Simulation summary

r2SCAN run on monoclinic Ag5Au4Sn [C2/m] finished: principal EFG component Vzz at the Sn site = 3.70 ×10²¹ V/m², electric field gradient asymmetry η at the tin nucleus = 0.21
r2SCAN run on monoclinic OsSbTe [P2_1/c] finished: principal EFG component Vzz at the Sb site = 33.8 ×10²¹ V/m², electric field gradient asymmetry η at the antimony nucleus = 0.26, unsigned quadrupole coupling constant (QCC) of Sb = 443 MHz, position of the highest-frequency peak in the antimony NQR spectrum = 131 MHz, principal EFG component Vzz at the Te site = -11.5 ×10²¹ V/m², electric field gradient asymmetry η at the tellurium nucleus = 0.96
r2SCAN run on K3(CO3)2 [Pnnm] finished: principal EFG component Vzz at the C site = 3.10 ×10²¹ V/m², electric field gradient asymmetry η at the carbon nucleus = 0.00
r2SCAN run on orthorhombic SrPt2In4 [Pnma] finished: principal EFG component Vzz at the Sr site = 4.42 ×10²¹ V/m², electric field gradient asymmetry η at the strontium nucleus = 0.60, unsigned quadrupole coupling constant (QCC) of Sr = 32.6 MHz, position of the highest-frequency peak in the strontium NQR spectrum = 5.27 MHz
r2SCAN+rVV10 run on monoclinic (NH4)2PaF7 (ammonium heptafluoroprotactinate(V)) [P2_1/c] finished: principal EFG component Vzz at the Pa site = 47.4 ×10²¹ V/m², electric field gradient asymmetry η at the protactinium nucleus = 0.17
r2SCAN run on Ce3Sb2N2 [C2/m] finished: principal EFG component Vzz at the Sb site = 16.5 ×10²¹ V/m², electric field gradient asymmetry η at the antimony nucleus = 0.14, unsigned quadrupole coupling constant (QCC) of Sb = 217 MHz, position of the highest-frequency peak in the antimony NQR spectrum = 64.8 MHz, principal EFG component Vzz at the N site = -0.43 ×10²¹ V/m², electric field gradient asymmetry η at the nitrogen nucleus = 0.44
r2SCAN run on tetragonal CuAuAl2S4 [I-42m] finished: principal EFG component Vzz at the Cu site = -2.93 ×10²¹ V/m², electric field gradient asymmetry η at the copper nucleus = 0.00, unsigned quadrupole coupling constant (QCC) of Cu = 15.6 MHz, position of the highest-frequency peak in the copper NQR spectrum = 7.79 MHz, principal EFG component Vzz at the Al site = 1.03 ×10²¹ V/m², electric field gradient asymmetry η at the aluminum nucleus = 0.00
r2SCAN run on monoclinic Zr3NiGa3 [C2/m] finished: principal EFG component Vzz at the Ni site = 3.71 ×10²¹ V/m², electric field gradient asymmetry η at the nickel nucleus = 0.40, unsigned quadrupole coupling constant (QCC) of Ni = 14.5 MHz, position of the highest-frequency peak in the nickel NQR spectrum = 7.46 MHz
r2SCAN run on cubic Rh3Bi [Pm-3m] finished: principal EFG component Vzz at the Rh site = -4.85 ×10²¹ V/m², electric field gradient asymmetry η at the rhodium nucleus = 0.00, principal EFG component Vzz at the Bi site = 0.00 ×10²¹ V/m²
r2SCAN+rVV10 run on monoclinic NbTe3 [P2_1/m] finished: principal EFG component Vzz at the Nb site = 6.31 ×10²¹ V/m², electric field gradient asymmetry η at the niobium nucleus = 0.04, unsigned quadrupole coupling constant (QCC) of Nb = 48.8 MHz, position of the highest-frequency peak in the niobium NQR spectrum = 8.14 MHz
r2SCAN run on Ca2NiFeN2 [Pmmm] finished: principal EFG component Vzz at the Ca site = -2.45 ×10²¹ V/m², electric field gradient asymmetry η at the calcium nucleus = 0.22, unsigned quadrupole coupling constant (QCC) of Ca = 2.42 MHz, position of the highest-frequency peak in the calcium NQR spectrum = 0.516 MHz, principal EFG component Vzz at the Ni site = -2.67 ×10²¹ V/m², electric field gradient asymmetry η at the nickel nucleus = 0.10
r2SCAN+rVV10 run on orthorhombic CsCuUSe3 [Cmcm] finished: principal EFG component Vzz at the Cs site = 6.10 ×10²¹ V/m², electric field gradient asymmetry η at the cesium nucleus = 0.71, unsigned quadrupole coupling constant (QCC) of Cs = 0.506 MHz, position of the highest-frequency peak in the cesium NQR spectrum = 0.103 MHz, principal EFG component Vzz at the Cu site = -0.58 ×10²¹ V/m², electric field gradient asymmetry η at the copper nucleus = 0.47
r2SCAN run on hexagonal Ti3Rh2In3 [P-62m] finished: principal EFG component Vzz at the In site = -8.98 ×10²¹ V/m², electric field gradient asymmetry η at the indium nucleus = 0.49, unsigned quadrupole coupling constant (QCC) of In = 168 MHz, position of the highest-frequency peak in the indium NQR spectrum = 27.4 MHz
r2SCAN run on monoclinic ordered AgTe0.5S0.5 [P2_1] finished: principal EFG component Vzz at the Te site = 75.5 ×10²¹ V/m², electric field gradient asymmetry η at the tellurium nucleus = 0.32, principal EFG component Vzz at the S site = 16.2 ×10²¹ V/m², electric field gradient asymmetry η at the sulfur nucleus = 0.16, unsigned quadrupole coupling constant (QCC) of S = 27.2 MHz, position of the highest-frequency peak in the sulfur NQR spectrum = 13.6 MHz
r2SCAN run on ordered inverse spinel dimagnesium titanate finished: principal EFG component Vzz at the Ti site = -1.34 ×10²¹ V/m², electric field gradient asymmetry η at the titanium nucleus = 0.24, unsigned quadrupole coupling constant (QCC) of Ti = 7.99 MHz, position of the highest-frequency peak in the titanium NQR spectrum = 1.70 MHz
r2SCAN run on rhombohedral TlBi(SO4)2 [R-3] finished: principal EFG component Vzz at the Tl site = 4.96 ×10²¹ V/m², electric field gradient asymmetry η at the thallium nucleus = 0.00, principal EFG component Vzz at the Bi site = -2.89 ×10²¹ V/m², electric field gradient asymmetry η at the bismuth nucleus = 0.00, unsigned quadrupole coupling constant (QCC) of Bi = 29.5 MHz, position of the highest-frequency peak in the bismuth NQR spectrum = 4.92 MHz
r2SCAN run on CeNbN3 [P21/m] finished: principal EFG component Vzz at the Ce site = 21.5 ×10²¹ V/m², electric field gradient asymmetry η at the cerium nucleus = 0.74, principal EFG component Vzz at the Nb site = -9.97 ×10²¹ V/m², electric field gradient asymmetry η at the niobium nucleus = 0.67, unsigned quadrupole coupling constant (QCC) of Nb = 77.2 MHz, position of the highest-frequency peak in the niobium NQR spectrum = 12.4 MHz
r2SCAN run on tetragonal CaMg2Sn2 [I4/mmm] finished: principal EFG component Vzz at the Ca site = 0.33 ×10²¹ V/m², electric field gradient asymmetry η at the calcium nucleus = 0.00, unsigned quadrupole coupling constant (QCC) of Ca = 0.327 MHz, position of the highest-frequency peak in the calcium NQR spectrum = 0.070 MHz, principal EFG component Vzz at the Mg site = -0.21 ×10²¹ V/m², electric field gradient asymmetry η at the magnesium nucleus = 0.00
r2SCAN+U run on trigonal TlNiPuF6 [P-31c] finished: principal EFG component Vzz at the Tl site = -2.25 ×10²¹ V/m², electric field gradient asymmetry η at the thallium nucleus = 0.42, principal EFG component Vzz at the Ni site = 0.31 ×10²¹ V/m², electric field gradient asymmetry η at the nickel nucleus = 0.02, unsigned quadrupole coupling constant (QCC) of Ni = 1.22 MHz, position of the highest-frequency peak in the nickel NQR spectrum = 0.610 MHz
r2SCAN run on tetragonal FeNiPd [I4mm] finished: principal EFG component Vzz at the Pd site = 3.84 ×10²¹ V/m², electric field gradient asymmetry η at the palladium nucleus = 0.00, unsigned quadrupole coupling constant (QCC) of Pd = 61.3 MHz, position of the highest-frequency peak in the palladium NQR spectrum = 18.4 MHz
r2SCAN+rVV10 run on orthorhombic CsLaMnTe3 [Cmcm] finished: principal EFG component Vzz at the Cs site = 1.75 ×10²¹ V/m², electric field gradient asymmetry η at the cesium nucleus = 0.69, unsigned quadrupole coupling constant (QCC) of Cs = 0.145 MHz, position of the highest-frequency peak in the cesium NQR spectrum = 0.029 MHz, principal EFG component Vzz at the La site = 4.24 ×10²¹ V/m², electric field gradient asymmetry η at the lanthanum nucleus = 0.10
r2SCAN+U run on monoclinic K2MoCl2F4 [C2/m] finished: principal EFG component Vzz at the F site = 6.86 ×10²¹ V/m², electric field gradient asymmetry η at the fluorine nucleus = 0.92
r2SCAN run on rhombohedral K2LiAlF6 finished: principal EFG component Vzz at the Li site = 0.065 ×10²¹ V/m², electric field gradient asymmetry η at the lithium nucleus = 0.00, unsigned quadrupole coupling constant (QCC) of Li = 0.063 MHz, position of the highest-frequency peak in the lithium NQR spectrum = 0.032 MHz
r2SCAN run on monoclinic AcMo2O7F [P2/c] finished: principal EFG component Vzz at the Ac site = 14.6 ×10²¹ V/m², electric field gradient asymmetry η at the actinium nucleus = 0.67, principal EFG component Vzz at the Mo site = 11.9 ×10²¹ V/m², electric field gradient asymmetry η at the molybdenum nucleus = 0.26, unsigned quadrupole coupling constant (QCC) of Mo = 6.33 MHz, position of the highest-frequency peak in the molybdenum NQR spectrum = 1.87 MHz